Computed values

Formula	Symmetry	Case	Method	Remark	Result	experimental value
TlLuTe2	R-3m	F on Te's site	HSE06 hybrid DFT	further charges may be stable	(+/0) donor level above the valence band 0.67 eV; (+/0) donor level below the conduction band 0.29 eV	-
LaYZn2As2O2	P4mm	zirconium dopant on a lanthanum site (ZrLa)	r2SCAN with HSE06 band edges	further charges may be stable	(+/0) donor level above the valence band 1.34 eV; (+/0) donor level below the conduction band 0.23 eV	-
rhombohedral YOF	R-3m	interstitial W	r2SCAN with HSE06 band edges	further charges may be stable	(6+/4+) transition level above the valence band 1.59 eV; (6+/4+) transition level below the conduction band 5.05 eV; (4+/3+) transition level above the valence band 2.34 eV; (4+/3+) transition level below the conduction band 4.30 eV; (3+/2+) triple donor level above the valence band 2.61 eV; (3+/2+) triple donor level below the conduction band 4.04 eV	-
cubic AlP	-	Ti substituting for Al	DD-RSH-CAM	-	(+/0) donor level above the valence band 0.93 eV; (+/0) donor level below the conduction band 1.58 eV; (0/-) acceptor level above the valence band 2.23 eV; (0/-) acceptor level below the conduction band 0.28 eV	-
AlVO$_{4}$	P$\bar{1}$	Cr substituting for vanadium, on the 2i (0.48, 0.2, 0.38) site	r2SCAN with HSE06 band edges	-	(+/0) donor level above the valence band 2.53 eV; (+/0) donor level below the conduction band 2.19 eV; (0/-) acceptor level above the valence band 3.55 eV; (0/-) acceptor level below the conduction band 1.17 eV	-
Sr$_{2}$MgH$_{6}$	P$\bar{3}$m1	Mg self-interstitial	r2SCAN with HSE06 band edges	further charges may be stable	(2+/+) double donor level above the valence band 3.62 eV; (2+/+) double donor level below the conduction band 0.10 eV; (+/0) donor level above the valence band 3.70 eV; (+/0) donor level below the conduction band 0.02 eV	-
ZrNiSn half-Heusler	-	N substituting for Sn	HSE06 hybrid DFT	further charges may be stable	(+/0) donor level above the valence band 0.18 eV; (+/0) donor level below the conduction band 0.40 eV	-
BaSiN$_{2}$	Cmce	Fe substituting for Si	r2SCAN with HSE06 band edges	-	(2+/+) double donor level above the valence band 0.53 eV	-
BaZnAsF	P4/nmm	As on F's site	r2SCAN with HSE06 band edges	-	(+/0) donor level above the valence band 0.18 eV	-
monoclinic LaVO$_{4}$	-	missing O atom, reduced coordinates (0.39, 0.22, 0.12), position 4e	r2SCAN with HSE06 band edges	further charges may be stable	(+/0) donor level above the valence band 3.94 eV; (+/0) donor level below the conduction band 1.21 eV	-
Ba$_{3}$(AsO$_{4}$)$_{2}$	R$\bar{3}$m	Gd substituting for Ba, position 3a, x/a = 0, y/b = 0, z/c = 0	r2SCAN with HSE06 band edges	4f levels left out	(+/-) transition level above the valence band 4.34 eV	-
Ag$_{2}$HgGeTe$_{2}$S$_{2}$	C2	Ni substituting for Ge	HSE06 hybrid DFT	-	(-/2-) double acceptor level above the valence band 0.46 eV; (-/2-) double acceptor level below the conduction band 0.40 eV	-
rhombohedral LaAlO$_{3}$	R$\bar{3}$c	N substituting for O next to a missing Al atom	PBE0	the host may rearrange around N_O–v_Al(+4)	(4+/2+) transition level above the valence band 1.98 eV	-
a-Ti$_{0.3333}$O$_{0.6667}$	-	interstitial H atom, site-averaged	HSE06 hybrid DFT	this method failed its lab check; a learned potential made the glass; the carrier often lies away from the defect	(0/-) acceptor level above the valence band 3.68 eV; (0/-) acceptor level below the conduction band 0.56 eV; (+/-) transition level above the valence band 3.62 eV; (+/-) transition level below the conduction band 0.62 eV	-
SrCa$_{3}$Ge$_{2}$	Pmc2$_{1}$	missing Sr atom	HSE06 hybrid DFT	further charges may be stable	(+/2-) transition level above the valence band 0.09 eV; (+/2-) transition level below the conduction band 0.72 eV	-
SrCa$_{3}$Hf$_{4}$O$_{12}$	Pm	Nb substituting for Hf, direct coordinates 0.49 0.25 0.96, Wyckoff symbol 2c	r2SCAN with HSE06 band edges	further charges may be stable	(+/0) donor level above the valence band 4.55 eV; (+/0) donor level below the conduction band 1.52 eV	-
α-CaF$_{2}$	-	vanadium substituting for Ca	r2SCAN with HSE06 band edges	-	(0/-) acceptor level above the valence band 8.86 eV; (0/-) acceptor level below the conduction band 0.59 eV	-
Cu$_{2}$ZnSnSeS$_{3}$	P1	F substituting for Se	HSE06 hybrid DFT	-	(+/-) transition level above the valence band 0.71 eV; (+/-) transition level below the conduction band 0.45 eV	-
zinc-blende InAs	F-43m	Ti on In's site	HSE06 hybrid DFT	-	(+/0) donor level above the valence band 0.32 eV; (+/0) donor level below the conduction band 0.11 eV	-
PbSnTe$_{2}$	R3m	Bi substituting for Pb	DD-RSH-CAM	further charges may be stable	(+/-) transition level above the valence band 0.03 eV; (+/-) transition level below the conduction band 0.39 eV	-
open-framework Si (Si24)	-	interstitial Li atom	r2SCAN with HSE06 band edges	-	(+/0) donor level above the valence band 1.00 eV; (+/0) donor level below the conduction band 0.03 eV	Si (Fd-3m): defect level below the conduction band 0.034 eV (for Li, donor, interstitial)
Zr2Pt2GaBi	I-42d	interstitial H	HSE06 hybrid DFT	-	(+/-) transition level above the valence band 0.84 eV; (+/-) transition level below the conduction band 0.40 eV	-
a-La$_{0.1818}$Si$_{0.1818}$O$_{0.6364}$	-	interstitial Ag atom, site-averaged	HSE06 hybrid DFT	this method failed its lab check; a learned potential made the glass	(2+/+) double donor level above the valence band 0.90 eV; (2+/+) double donor level below the conduction band 4.93 eV; (+/0) donor level above the valence band 4.45 eV; (+/0) donor level below the conduction band 1.39 eV	-
Cu$_{2}$GaAlSe$_{4}$	I$\bar{4}$2m	antisite Cu on the Ga sublattice	HSE06 hybrid DFT	-	(-/2-) double acceptor level above the valence band 0.71 eV; (-/2-) double acceptor level below the conduction band 0.65 eV	-